DFT results

## YBS3O12 (space group C2/c), B vacancy
r²SCAN with HSE06 band edges results
remark: further charges may be stable
ZPL position for electron capture by a center of charge -2: 3.40 eV
relaxation energy for electron capture in charge state -2: 1.75 eV
average vibrational quantum for electron capture by a centre of charge -2: 99 meV
classical ΔEb for nonradiative electron capture at charge -2: 0.39 eV
emission maximum assuming radiative electron capture by a center of charge -2: 1.65 eV
emission FWHM at room temperature for electron capture in charge state -2: 1.00 eV

## enargite-type copper selenophosphate, P and Se on each other's sites, charge: 0
r²SCAN results
total energy change on exchanging the positions of two nearby atoms: 1.89 eV

## Zr₂InN MAX phase, neutral v_Zr defect, Zr-rich regime
r²SCAN results
defect formation energy without geometry optimisation: 3.37 eV
total moment difference (final − initial): 0.0 μB

## BaSr₂F₆ (space group #139)
r²SCAN with HSE06 band edges results
remark: only lower bounds
p-type limit of EF − EV: 0.12 eV
n-type doping limit below the CBM: 0.58 eV

## Sc₂MgSi₂ (space group #127), (201) surface plane, Si-terminated, with Sc beneath
r²SCAN results
Δz of surface Si (positive away from the slab center): 0.02 angstrom

## tetragonal Sr₂ZnMoO₆, (112) surface plane, terminated by 2 O, with O beneath
r²SCAN results
energy of occupied surface states above the valence band maximum: 0.39 eV
half the trace of the surface stress tensor (tensile positive): 0.3 N/m

## AlVMoO₇ (space group #62), (100) surface plane, O-terminated, with MoO₂ beneath
r²SCAN results
Δz of surface O (positive away from the slab center): -0.09 angstrom

## LiBaSb (space group #194), (101̄2) surface plane, LiSb-terminated, with 2 Ba beneath, from the bulk band edges
HSE results
ionization potential (IP): 3.53 eV

## Na(H₃PO₄)(HSO₄) (space group #4), (001) surface plane, H-terminated, with O, O and P beneath
r²SCAN+rVV10 results
cleavage energy per unit area: 35.3 meV/Å²
E_CBM − ESS (lowest unoccupied surface state): 0.16 eV
half the trace of the surface stress tensor (tensile positive): 0.1 N/m

## zinc-blende SiGe (space group #216), v_Si–C_Si pair, ordered alloy
HSE results
remark: C_Si–v_Si(0) can rearrange into a lower defect; C_Si–v_Si can rearrange into a lower defect
(1+/0) defect level above the top of the valence band: 0.08 eV
(1+/0) defect level below the bottom of the conduction band: 1.01 eV
(0/1-) defect level above the top of the valence band: 0.47 eV
(0/1-) defect level below the bottom of the conduction band: 0.62 eV

## Gd3MnAlS7 (space group P63), (10-10) surface, ending in half a plane of Mn over 2 S, from the bulk band edges
HSE results
electron affinity χ: 2.74 eV

## KSnP (space group #186)
r²SCAN+rVV10 results
E_f: -0.47 eV/atom